DFT results

C10H14N4O3 [P-1], at 2 GPa by HSE12s (remark: doubtful) -> directionally averaged hole effective mass (harmonic mean) 5.947 m₀
pyrite-type SiN₂, +1.2% [001] uniaxial strain by r²SCAN+rVV10 (remark: doubtful) -> directionally averaged hole effective mass (harmonic mean) 0.701 m₀
cubic CsGaCl₃ [Fm3̄m, cubic] by DFT (LDA) -> directionally averaged hole effective mass (harmonic mean) 0.642 m₀, energy difference ΔE with respect to the Pm3̄m phase -27.81 meV atom⁻¹
rhombohedral SrBi₂TiO₆ [R3, rhombohedral], at p = 3 GPa by DFT-PBEsol -> directionally averaged hole effective mass (harmonic mean) 2.348 m₀
rhombohedral Ag₃NO₃Se [R3c, rhombohedral] by DFT-PBEsol -> directionally averaged hole effective mass (harmonic mean) 1.395 m₀, Voigt–Reuss–Hill shear modulus 9.29 GPa, VRH Young's modulus 26.29 GPa, single-crystal elastic constant C11 78.99 GPa, single-crystal elastic constant C12 51.15 GPa
molybdenum trioxide-II, under +3% shear between [100] and [010] by vdW-DF-C09 -> directionally averaged hole effective mass (harmonic mean) 1.628 m₀, E_strained − E_unstrained 2.376 meV atom⁻¹, shear stress τ 2.083 GPa
trigonal Cd₂PbSe₂Te [P3m1, trigonal], in the unit cell of Cd₂HgSe₂Te by DFT-r2SCAN -> directionally averaged hole effective mass (harmonic mean) 0.505 m₀, median of the energy distribution of optical transitions 4.274 eV
NaAg2AlH6 [Fm-3m] by MS-B86bl -> directionally averaged hole effective mass (harmonic mean) 0.949 m₀